First-principles data

## ordered In0.25Al0.75P0.75Sb0.25 (space group #156), lattice parameters set to InGa3P3Sb values
r²SCAN results
lowest optical phonon frequency at Γ (imaginary shown as negative): 50.46 cm^-1

## ordered CaCd0.5Zn1.5Te3 (space group #156)
PET-OMat-S (machine-learned potential) results
lowest optical phonon frequency at Γ (imaginary shown as negative): -33.20 cm^-1